First-principles data

## SrGaSbO5 (C2/c)
r²SCAN results
volume per atom: 13.4 Å^3/atom